Simulation summary

When a (010)-oriented surface of monoclinic Bi2Sb2S3Te3 (Cm) (4.1 Å film) is calculated with PBEsol, the mean NN distance is 2.582 Å, the slab thickness between the outermost nuclei is 4.614 Å and the shortest interatomic distance is 2.431 Å.
When a (0001)-oriented surface of trigonal WSiGe (P3212) (4.5 Å film) is calculated with PBEsol, the mean NN distance is 2.522 Å, the slab thickness between the outermost nuclei is 2.926 Å and the shortest interatomic distance is 2.464 Å.
We ran PBE on the (110) surface of B2 RuTi (Pm-3m) (4.4 Å film) and found that its mean NN distance is 2.525 Å, its slab thickness between the outermost nuclei is 2.095 Å and its shortest interatomic distance is 2.525 Å.
When a two-dimensional (2D) nanosheet of Zr4S4TeSe3 is calculated with PBEsol, the mean NN distance is 2.601 Å, the height difference Δz between the highest and lowest atoms is 3.312 Å, the lattice constant a is 7.415 Å, the average bond length from Se to its 3 closest atoms is 2.685 Å and the average bond length from Te to its 3 closest atoms is 2.904 Å.
We ran LDA on a (100)-oriented surface of orthorhombic Ag2Se (Cmcm) (9.0 Å film) and found that its mean NN distance is 2.547 Å, its slab thickness between the outermost nuclei is 7.242 Å and its shortest interatomic distance is 2.472 Å.
We ran PBE on the (010) surface of HfZrO4 (P21/m) (7.2 Å film) and found that its mean NN distance is 2.023 Å, its slab thickness between the outermost nuclei is 5.700 Å and its shortest interatomic distance is 2.002 Å.
We ran PBE on a (11-20)-oriented surface of trigonal InGa2PSb2 (P3m1) (4.3 Å film) and found that its mean NN distance is 2.524 Å, its slab thickness between the outermost nuclei is 3.200 Å and its shortest interatomic distance is 2.328 Å.
When the (110) surface of RuFe2Ni3 (P4/mmm) (7.1 Å film) is calculated with PBEsol, the mean NN distance is 2.435 Å, the slab thickness between the outermost nuclei is 5.349 Å and the shortest interatomic distance is 2.420 Å.
We ran PBEsol on a (001)-oriented surface of ε-FeSi (P213) (4.4 Å film) and found that its mean NN distance is 2.292 Å, its slab thickness between the outermost nuclei is 2.926 Å and its shortest interatomic distance is 2.253 Å.
We ran PBEsol on a (11-20)-oriented surface of wurtzite BeO (13.5 Å film) and found that its mean NN distance is 1.611 Å, its slab thickness between the outermost nuclei is 12.09 Å and its shortest interatomic distance is 1.524 Å.
When a (11-20)-oriented surface of rhombohedral MgPb (R-3m) (7.1 Å film) is calculated with PBE, the mean NN distance is 3.018 Å, the slab thickness between the outermost nuclei is 5.019 Å and the shortest interatomic distance is 3.004 Å.
We ran rev-vdW-DF2 on a two-dimensional (2D) nanosheet of orthorhombic ordered Sn0.5Ge0.5Se (Pmc21) (3 layers) and found that its mean NN distance is 2.637 Å, its height difference Δz between the highest and lowest atoms is 14.10 Å and its mean interlayer spacing ⟨d⟩ is 5.639 Å.
We ran PBE on a (010)-oriented surface of orthorhombic Ga2AlPAs2 (Imm2) (6.0 Å film) and found that its mean NN distance is 2.422 Å, its slab thickness between the outermost nuclei is 4.463 Å and its shortest interatomic distance is 2.401 Å.
When the (101) surface of GdFe2Sb2 (I4/mmm) (3.8 Å film) is calculated with PBE, the mean NN distance is 2.611 Å, the slab thickness between the outermost nuclei is 2.784 Å and the shortest interatomic distance is 2.377 Å.
We ran PBE on a (010)-oriented surface of monoclinic FeCo2Pt3 (C2/m) (5.7 Å film) and found that its mean NN distance is 2.628 Å, its slab thickness between the outermost nuclei is 3.785 Å and its shortest interatomic distance is 2.620 Å.
When the (11-20) surface of NiAs-type PtBi (P63/mmc) (4.4 Å film) is calculated with PBEsol, the mean NN distance is 2.701 Å, the slab thickness between the outermost nuclei is 2.717 Å and the shortest interatomic distance is 2.701 Å.
When a (010)-oriented surface of monoclinic CoFe (P21/m) (11.8 Å film) is calculated with PBEsol, the mean NN distance is 2.383 Å, the slab thickness between the outermost nuclei is 9.922 Å and the shortest interatomic distance is 2.351 Å.
When the (11-20) surface of ZrNbN2 (P-6m2) (7.7 Å film) is calculated with PBE, the mean NN distance is 2.130 Å, the slab thickness between the outermost nuclei is 6.163 Å and the shortest interatomic distance is 2.022 Å.
When a (001)-oriented film of VNi2 (about 8 Å thick, with Pt for the outermost Ni) is calculated with PBEsol, the mean NN distance is 2.445 Å, the height difference Δz between the highest and lowest atoms is 6.451 Å and the distance from a substituent to the closest unsubstituted atom of the slab is 2.567 Å.
When a (0001)-oriented surface of hexagonal K3Sb (5.3 Å film) is calculated with PBEsol, the mean NN distance is 3.530 Å, the slab thickness between the outermost nuclei is 3.583 Å and the shortest interatomic distance is 3.476 Å.
When the (101) surface of LaCo2Ge2 (I4/mmm) (11.4 Å film) is calculated with PBE, the mean NN distance is 2.428 Å, the slab thickness between the outermost nuclei is 10.51 Å and the shortest interatomic distance is 2.226 Å.
When a (100)-oriented surface of tetragonal NbCoNiSi2 (I-4m2) (3.6 Å film) is calculated with PBEsol, the mean NN distance is 2.279 Å, the slab thickness between the outermost nuclei is 2.455 Å and the shortest interatomic distance is 2.199 Å.
We ran PBEsol on the (010) surface of CoCuSi2 (Pmc21) (17.0 Å film) and found that its mean NN distance is 2.290 Å, its slab thickness between the outermost nuclei is 15.76 Å and its shortest interatomic distance is 2.241 Å.
We ran PBE+D3(BJ) on a two-dimensional (2D) nanosheet of monoclinic In2Sb2Se3Te3 (Cm) (1 layer) and found that its mean NN distance is 2.822 Å, its height difference Δz between the highest and lowest atoms is 7.134 Å, its lattice constant a is 4.125 Å and its lattice parameter b is 7.029 Å.
When a (100)-oriented surface of orthorhombic Co3Pd (Imm2) (6.4 Å film) is calculated with PBEsol, the mean NN distance is 2.387 Å, the slab thickness between the outermost nuclei is 5.453 Å and the shortest interatomic distance is 2.328 Å.
We ran r2SCAN+D3(BJ) on a sheet of W2SSe3 (C2/m) (1 layer) and found that its mean NN distance is 2.468 Å, its height difference Δz between the highest and lowest atoms is 3.384 Å, its lattice constant a is 3.269 Å and its lattice parameter b is 5.658 Å.
We ran PBE+D3(BJ) on a sheet of TiS2 (P-3m1) (3 layers) and found that its mean NN distance is 2.412 Å, its height difference Δz between the highest and lowest atoms is 14.03 Å and its mean interlayer spacing ⟨d⟩ is 5.576 Å.
We ran PBEsol on a (110)-oriented surface of orthorhombic ordered Sn0.5Si0.5O2 (C2221) (5.1 Å film) and found that its mean NN distance is 1.708 Å, its slab thickness between the outermost nuclei is 2.931 Å and its shortest interatomic distance is 1.617 Å.
We ran PBE+D3(BJ) on a two-dimensional (2D) nanosheet of monoclinic ordered MgCl0.5Br1.5 (P2/m) (2 layers) and found that its mean NN distance is 2.603 Å, its height difference Δz between the highest and lowest atoms is 9.425 Å and its mean interlayer spacing ⟨d⟩ is 6.260 Å.
We ran r²SCAN on the (11-20) surface of η-Hf3N2 (R-3m) (6.4 Å film) and found that its mean NN distance is 2.135 Å, its slab thickness between the outermost nuclei is 4.765 Å and its shortest interatomic distance is 2.040 Å.
When a two-dimensional (2D) nanosheet of monoclinic MoSTe (Cm) (2 layers) is calculated with PBE+D3(BJ), the mean NN distance is 2.502 Å, the height difference Δz between the highest and lowest atoms is 10.43 Å and the mean interlayer spacing ⟨d⟩ is 6.703 Å.
We ran PBE on the (110) surface of YScInN3 (I4mm) (9.5 Å film) and found that its mean NN distance is 2.254 Å, its slab thickness between the outermost nuclei is 7.199 Å and its shortest interatomic distance is 2.157 Å.